Calculated properties

[r²SCAN] wz-GaN:Be,Sn with 4.17% Be and 4.17% Sn as percentages of all cation sites, no applied stress, one quasirandom Ga44Be2Sn2N48 supercell, lowest-energy route found for polarity inversion of 48 f.u., path unconstrained (remark: not checked against measurements): switching barrier = 109.5 meV per formula unit
[PBEsol] polar orthorhombic ZrO2 (space group Pca2_1) with 6.25% of the cations replaced by La and 3.12% by Mo, no applied stress, one quasirandom Zr29La2MoO64 supercell, lowest-energy route found for polarity inversion of 32 f.u., path unconstrained (remark: not checked against measurements): switching barrier = 12.4 meV per formula unit
[HSE06 on r2SCAN+rVV10 geometries] HfO2:(Gd,F) in the polar Pca2₁ phase, 12.5% cation-site Gd and 6.25% anion-site F, no applied stress, one quasirandom Hf28Gd4O60F4 supercell, lowest-energy route found for polarity inversion of 32 f.u., path unconstrained (remark: not checked against measurements): switching barrier = 67.5 meV per formula unit
[HSE06 on r2SCAN+rVV10 geometries] wz-AlN:Zn,Hf with 16.7% Zn and 16.7% Hf as percentages of all cation sites, (0001)-oriented film at -3% biaxial strain, single Al32Zn8Hf8N48 special quasirandom structure, lowest unconstrained polarization-switching path found for 48 formula units (remark: not checked against measurements): switching barrier = 61.5 meV per formula unit
[r2SCAN+rVV10] polar orthorhombic (Pca21) HfO2 with Ba on 6.25% of the cation sites and Ta on 12.5% of the cation sites, stress-free, one quasi-random Hf26Ta4Ba2O64 cell, uniform polarization reversal with the polar and spacer layers swapping roles (remark: not checked against measurements): switching barrier = 53.2 meV per formula unit, energy of the reversed state relative to the start, with the dopants left in place = -5.4 meV per formula unit, spontaneous polarization (half the charge switched along c) = 49.1 μC/cm²
[PBEsol] hafnium-doped wurtzite AlN (6.25% of the cation sites) with 2.08% compensating cation vacancies, Al44Hf3N48 SQS (one configuration), (0001) film strained biaxially by 0%, homogeneous +P to -P or reverse switching through the layered hexagonal structure (remark: not checked against measurements): switching barrier = 316.8 meV per formula unit, energy of the reversed state relative to the start, with the dopants left in place = 2.3 meV per formula unit, spontaneous polarization (half the charge switched along c) = 127.1 μC/cm²
[HSE06 on r2SCAN+rVV10 geometries] polar orthorhombic HfO2 with Ti substituting for 12.5% of the cations, (001)-oriented film at -2% epitaxial strain, biaxial, one Hf28Ti4O64 special quasirandom structure, uniform switching in which polar layers become spacers and vice versa (remark: not checked against measurements): switching barrier = 83.3 meV per formula unit
[LDA] wurtzite-type GaN substituted with magnesium on 18.8% of the cation sites and compensating nitrogen vacancies on 6.25% of the nitrogen sites, zero stress, single Ga39Mg9N45 SQS, homogeneous polarization switching via the nonpolar h-BN-like phase (remark: not checked against measurements; a structure has almost no gap, so the k-mesh may be too coarse): switching barrier = 311.3 meV per formula unit, energy of the reversed state relative to the start, with the dopants left in place = 4.3 meV per formula unit
[r2SCAN+rVV10] Y,Gd-codoped polar orthorhombic (Pca2_1) HfO2 with Y on 6.25% and Gd on 6.25% of the cation sites and compensating vacancies on 3.12% of the O sites, fully relaxed, one Hf28Y2Gd2O62 SQS, uniform switching through the tetragonal P4_2/nmc structure (remark: not checked against measurements): switching barrier = 42.3 meV per formula unit, energy of the reversed state relative to the start, with the dopants left in place = 37.1 meV per formula unit, spontaneous polarization (half the charge switched along c) = 37.8 μC/cm²
[r2SCAN+rVV10] wurtzite AlN with Ca on 8.33% of the cation sites and Zr on 8.33% of the cation sites, (0001) film at +1% biaxial strain, one quasi-random Al40Ca4Zr4N48 cell, uniform polarization reversal through the layered hexagonal structure (remark: not checked against measurements): switching barrier = 297.6 meV per formula unit, energy of the reversed state relative to the start, with the dopants left in place = 13.0 meV per formula unit, spontaneous polarization (half the charge switched along c) = 116.6 μC/cm²
[r2SCAN+rVV10] polar orthorhombic (Pca21) HfO2 with Sr on 3.12% of the cation sites and Ta on 6.25% of the cation sites, stress-free, one quasi-random Hf29Ta2SrO64 cell, uniform polarization reversal through the tetragonal structure (remark: not checked against measurements): switching barrier = 71.3 meV per formula unit, energy of the reversed state relative to the start, with the dopants left in place = -5.9 meV per formula unit, spontaneous polarization (half the charge switched along c) = 53.9 μC/cm²
[r2SCAN+rVV10] polar orthorhombic (Pca21) ZrO2 with In on 6.25% of the cation sites and compensating vacancies on 1.56% of the O sites, (001) film at -2% biaxial strain, one quasi-random Zr30In2O63 cell, uniform polarization reversal with the polar and spacer layers swapping roles (remark: not checked against measurements): switching barrier = 37.6 meV per formula unit, energy of the reversed state relative to the start, with the dopants left in place = 13.9 meV per formula unit, spontaneous polarization (half the charge switched along c) = 55.3 μC/cm²
[r²SCAN] Be-doped polar orthorhombic HfO2 (Pca2₁) with Be on 3.12% of cation sites and charge-compensating vacancies on 1.56% of O sites, (001)-oriented film at 0% biaxial strain, single Hf31BeO63 special quasirandom structure, lowest unconstrained polarization-switching path found for 32 formula units (remark: not checked against measurements): switching barrier = 49.9 meV per formula unit
[PBEsol] Zn-doped polar orthorhombic Hf0.5Zr0.5O2 (Pca2₁) with Zn on 3.12% of cation sites and charge-compensating vacancies on 1.56% of O sites, (111)-oriented film at 0% epitaxial strain, biaxial, one Zr16Hf15ZnO63 special quasirandom structure, uniform switching through the t-phase (remark: not checked against measurements): switching barrier = 44.9 meV per formula unit, energy of the reversed state relative to the start, with the dopants left in place = 9.4 meV per formula unit, spontaneous polarization (half the charge switched along c) = 49.8 μC/cm²
[r²SCAN] polar orthorhombic HfO2 (space group Pca2_1) with 6.25% of the cations replaced by Sc and 3.12% by Mo, no applied stress, one quasirandom Hf29Sc2MoO64 supercell, lowest-energy route found for polarity inversion of 32 f.u., path unconstrained (remark: not checked against measurements): switching barrier = 62.6 meV per formula unit
[LDA] polar orthorhombic Hf0.5Zr0.5O2 (space group Pca2_1) with 12.5% of the cations replaced by Sc and 6.25% by W, fully relaxed, one Hf13Zr13Sc4W2O64 SQS, uniform switching through the tetragonal P4_2/nmc structure (remark: not checked against measurements; the tetragonal structure is distorted): switching barrier = 43.8 meV per formula unit, energy of the reversed state relative to the start, with the dopants left in place = 0.6 meV per formula unit, spontaneous polarization (half the charge switched along c) = 54.7 μC/cm²
[r²SCAN] Sr-doped polar orthorhombic Hf0.75Zr0.25O2 (Pca2₁) with Sr on 6.25% of cation sites and charge-compensating vacancies on 3.12% of O sites, fully relaxed at zero stress, one Hf23Zr7Sr2O62 special quasirandom structure, uniform switching path that exchanges the polar and spacer layers (remark: not checked against measurements): switching barrier = 61.5 meV per formula unit, energy of the reversed state relative to the start, with the dopants left in place = 52.8 meV per formula unit, spontaneous polarization (half the charge switched along c) = 43.3 μC/cm²
[PBEsol] polar orthorhombic (Pca21) HfO2 with La on 12.5% of the cation sites and compensating vacancies on 3.12% of the O sites, (111) film at 0% biaxial strain, one quasi-random Hf28La4O62 cell, uniform polarization reversal with oxygen crossing the cation planes, through Pbcm (remark: not checked against measurements; includes an atom's hop to another site): switching barrier = 181.6 meV per formula unit, energy of the reversed state relative to the start, with the dopants left in place = 49.9 meV per formula unit, spontaneous polarization (half the charge switched along c) = 74.3 μC/cm²
[PBEsol] silicon-doped wurtzite AlN (6.25% of the cation sites) with 2.08% compensating cation vacancies, Al44Si3N48 SQS (one configuration), (0001) film strained biaxially by 0%, homogeneous +P to -P or reverse switching through the layered hexagonal structure (remark: not checked against measurements): switching barrier = 370.3 meV per formula unit, energy of the reversed state relative to the start, with the dopants left in place = -0.2 meV per formula unit, spontaneous polarization (half the charge switched along c) = 135.5 μC/cm²
[PBEsol] Sr-doped polar orthorhombic Hf0.5Zr0.5O2 (Pca2₁) with Sr on 3.12% of cation sites and charge-compensating vacancies on 1.56% of O sites, (001)-oriented film at 0% epitaxial strain, biaxial, one Zr16Hf15SrO63 special quasirandom structure, uniform switching through the t-phase (remark: not checked against measurements): switching barrier = 55.0 meV per formula unit, energy of the reversed state relative to the start, with the dopants left in place = 26.0 meV per formula unit, spontaneous polarization (half the charge switched along c) = 49.2 μC/cm²
[HSE06 on r2SCAN+rVV10 geometries] wz-AlN:B,Gd with 8.33% B and 8.33% Gd as percentages of all cation sites, no applied stress, one quasirandom Al40B4Gd4N48 supercell, lowest-energy route found for polarity inversion of 48 f.u., path unconstrained (remark: not checked against measurements): switching barrier = 72.1 meV per formula unit
[r2SCAN+rVV10] polar orthorhombic (Pca21) Hf0.5Zr0.5O2 with Y on 3.12% of the cation sites and P on 3.12% of the cation sites, stress-free, one quasi-random Hf15Zr15YPO64 cell, lowest unconstrained path found for polarization reversal in 32 formula units (remark: not checked against measurements; its saddle is one of uniform reversal): switching barrier = 25.4 meV per formula unit
[PBEsol] wurtzite ZnO with Sn on 2.08% of the cation sites and compensating vacancies on 2.08% of the cation sites, stress-free, one quasi-random Zn46SnO48 cell, lowest unconstrained path found for polarization reversal in 48 formula units (remark: not checked against measurements): switching barrier = 49.3 meV per formula unit
[PBEsol] polar orthorhombic HfO2 (space group Pca2_1) with 12.5% of the cations replaced by Sc and 6.25% by Mo, zero stress, single Hf26Sc4Mo2O64 SQS, homogeneous polarization switching via Pbcm, O ions crossing the cation planes (remark: not checked against measurements): switching barrier = 171.3 meV per formula unit, energy of the reversed state relative to the start, with the dopants left in place = -0.1 meV per formula unit, spontaneous polarization (half the charge switched along c) = 71.5 μC/cm²